Computed values

At the ωB97X-D3(BJ) level, the reactant complex of the gas-phase ligand exchange Ru(acac)2(CO)2 + AlCl3 → Ru(acac)Cl(CO)2 + Al(acac)Cl2 (singlet; acac: acetylacetonate) shows a Ru-O distance (bond that the reaction breaks) of 2.07 Å, a Ru-O Mayer bond order (bond that the reaction breaks) of 0.66, a Al-Cl distance (bond that the reaction breaks) of 2.11 Å, a Al-Cl Mayer bond order (bond that the reaction breaks) of 1.13, a Ru-Cl distance (bond that the reaction forms) of 3.79 Å and a Ru-Cl Mayer bond order (bond that the reaction forms) of 0.00.